Task: estimate the derived from HSE06 and from an estimate of the branch point (r²SCAN) result for ordered Mg1.5Zn1.5InNS3 (No. 29).
Answer: shifted branch point energy E_BP above the conduction band edge 0.33 eV